First-principles data

O6 Sc1 Ta1 Ti1(100) slab in P4$_2$nm, #102, 9.4 Å film
functional: r2SCAN meta-GGA
VBM depth below vacuum: 8.02 eV

Cl4 Fe1 Li1 in I-4, #82
functional: DFT (PBEsol)
formation energy: -1.13 eV per atom

Ge3 S3 Sc2 Te3 in R3m, #160
functional: SOGGA
remark: doubtful: it includes the strain energy of another functional's geometry
formation energy: -0.66 eV per atom

As1 Ge2 La4 in I-42d, #122, Si atom occupying a Ge lattice site, 1 in 8
functional: DFT-LDA
average DOS within approximately ±0.4 eV of the Fermi level: 0.692 states/eV per atom

Mo4 V1(100) slab in C2/m, #12, 12.6 Å film
functional: DFT (PBEsol)
surface energy γ: 3.22 J m⁻²

Ba1 Co2 Ge2(100) slab in I4/mmm, #139, 4.0 Å film
functional: HSE06 hybrid DFT
remark: doubtful
spin polarization near E$_F$: 50.55 %

Rh2 Ta1 in Pnma, #62
functional: PET-OMAD-S (machine-learned potential)
average volume per atom: 14.8 A^3/atom

CaAg3In in I4mm, (100) surface, 10.3 Å film
functional: N12
average DOS within approximately ±0.2 eV of the Fermi level: 0.523 states/eV per atom